Compound, Space group, Functional, Remark, Average volume per atom [Å³/atom]
tetragonal Sc2CdGa2, #127, BEEF-vdW, doubtful: it relaxed to a cell whose proportions differ from the given one's by over 8%, 20.1